Simulation summary

[r²SCAN] orthorhombic AgPaSe₃ [Cmcm], temperature: 300, doping: 20: two-signed Seebeck coefficient S (T = 300 K) = -72 μV K⁻¹